Calculated properties

bare Ru(0001), C atom (bonded to H, 2 C and Co; one of 5 alike) of intact adsorbed CoCp(CO)2, coverage 0.99 per nm²; r2SCAN+rVV10 (remark: at best metastable, as a reacted form is lower); C–H bond length 1.08 angstrom; minimum C–C bond length 1.42 angstrom; longest C–C bond 1.43 angstrom; C–Co bond length 2.07 angstrom; z coordinate relative to the highest non-hydrogen atom of the slab without adsorbate 3.6 angstrom
pristine iridium (111) substrate, C atom (in C2H6ClSi; bonded to 3 H and Si; one of 2 alike) of reacted SiMe2Cl2 (split into C2H6ClSi (on Ir) and Cl (on Ir)), θ = 0.98 nm⁻²; r2SCAN+rVV10 (remark: other products may be lower); C–H bond length 1.09 angstrom; C–Si bond length 1.87 angstrom; z coordinate relative to the highest non-hydrogen atom of the slab without adsorbate 3.3 angstrom
bare amorphous InGaZnO4, C atom (in CH3; bonded to 3 H, and to Ga of the surface) of reacted GaMe3 (split into C2H6Ga (on O) and CH3 (on Ga)), coverage 0.86 per nm²; r2SCAN+rVV10 (remark: one small patch, and a learned potential made the glass; other products may be lower); C–H bond length 1.09 angstrom; adsorbate–substrate bond distance d(C–Ga) 1.96 angstrom; z coordinate relative to the highest non-hydrogen atom of the slab without adsorbate -0.5 angstrom
SiO₂(101) (α-cristobalite, single SiOH: 4.9 nm⁻²), C atom (in C8H22HfN3; bonded to 3 H and C; one of 4 alike) of the adsorbed product of the step O-Hf(NEt2)3* + NH3 → O-Hf(NH2)(NEt2)2* + HNEt2 (earlier: Hf(NEt2)4 binds at O-H and loses NEt2 as HNEt2), θ = 0.61 nm⁻²; r2SCAN+rVV10 (remark: the product may have lower forms); C–H bond length 1.09 angstrom; d(C–C) 1.52 angstrom; z coordinate relative to the highest non-hydrogen atom of the slab without adsorbate 1.6 angstrom
bare Si(100), with buckled dimers (p(2×2)), C atom (bonded to 3 H and C; C-C 1.53 Å; one of 2 alike) of intact adsorbed AlEt3, coverage 0.85 per nm²; r2SCAN+rVV10 (remark: at best metastable, as a reacted form is lower); C–H bond length 1.10 angstrom; z coordinate relative to the highest non-hydrogen atom of the slab without adsorbate 1.9 angstrom
gaseous pyrrole, C atom (bonded to H, N and C; one of 2 alike), molecule in vacuo; r2SCAN+rVV10; C–H bond length 1.08 angstrom; C–N bond length 1.37 angstrom; d(C–C) 1.37 angstrom
pristine NiAl (110) facet, C atom (bonded to 2 H and 2 C; one of 2 alike) of intact adsorbed BuSH, θ = 1.08 nm⁻²; r2SCAN+rVV10; C–H bond length 1.10 angstrom; d(C–C) 1.52 angstrom; z coordinate relative to the highest non-hydrogen atom of the slab without adsorbate 3.9 angstrom
pristine copper (111) substrate, C atom (bonded to 3 H and Sb; one of 3 alike) of intact adsorbed SbMe3, θ = 1.14 nm⁻²; r2SCAN+rVV10; C–H bond length 1.09 angstrom; C–Sb bond length 2.15 angstrom; z coordinate relative to the highest non-hydrogen atom of the slab without adsorbate 3.4 angstrom
hydroxylated monoclinic HfO2(-111), with 2.3 terminal OH and 2.3 bridging OH per nm², C atom (in C12H15HfO; bonded to H, 2 C and Hf; one of 8 alike) of the adsorbed product of the step O-Hf(MeCp)2(OMe)* + H2O → O-Hf(MeCp)2(OH)* + MeOH (earlier: Hf(MeCp)2Me(OMe) binds at O-H and loses Me as CH4), coverage 0.76 per nm²; r2SCAN+rVV10 (remark: the product may have lower forms); C–H bond length 1.08 angstrom; minimum C–C bond length 1.41 angstrom; longest C–C bond 1.42 angstrom; C–Hf bond length 2.55 angstrom; z coordinate relative to the highest non-hydrogen atom of the slab without adsorbate 3.5 angstrom
hydroxylated anatase TiO₂ (001) facet with 4.7 singly coordinated OH groups per nm², C atom (in C4H12N, which has no bond to the surface; bonded to 3 H and C) of reacted BuNH2 (turned into C4H12N (with H from the slab, with no bond to the surface)), θ = 0.78 nm⁻²; r2SCAN+rVV10 (remark: the real surface's full reconstruction is left out; other products may be lower); C–H bond length 1.09 angstrom; d(C–C) 1.52 angstrom; z coordinate relative to the highest non-hydrogen atom of the slab without adsorbate 2.3 angstrom
Mo(110), with half a layer of O in threefold hollows (2×1), C atom (in CH3O3S; bonded to 3 H and S) of reacted MeSO3H (split into CH3O3S (on Mo) and H (on O)), coverage 0.89 per nm²; r2SCAN+rVV10 (remark: other products may be lower); C–H bond length 1.09 angstrom; C–S bond length 1.75 angstrom; z coordinate relative to the highest non-hydrogen atom of the slab without adsorbate 2.8 angstrom
pristine rhodium (111) substrate, C atom (in C6H14NSi; bonded to H, N and 2 C; one of 2 alike) of reacted SiH3(NiPr2) (split into C6H14NSi (on Rh) and 3 × H (on Rh)), θ = 1.01 nm⁻²; r2SCAN+rVV10 (remark: other products may be lower); C–H bond length 1.09 angstrom; C–N bond length 1.47 angstrom; d(C–C) 1.53 angstrom; z coordinate relative to the highest non-hydrogen atom of the slab without adsorbate 4.4 angstrom